Calculated properties

crystal  space group  system  functional  result
Pb$_2$TeO$_5$  C2/c  -  r2SCAN  rms displacement at 298 K (O, a) 0.113 Å; rms displacement at 298 K (O, b) 0.107 Å; rms displacement at 298 K (O, c) 0.099 Å
YPt$_2$Sn  P6$_3$/mmc  -  PBEsol + spin-orbit coupling  phonon energy below which half of the resistivity at 77 K lies 11 meV
Cu3NbTe2Se2  Cmm2  -  r2SCAN  powder d 23.0 pm/V; largest d with pump and harmonic polarised alike 35.6 pm/V; Miller ratio 0.059 pm/V
YHfSbO$_6$  P$\bar{3}$1c  at 300 K  r2SCAN  frequency below which heat is carried in 100 nm grains (50%) 78 cm-1; frequency below which heat is carried in 100 nm grains (90%) 248 cm-1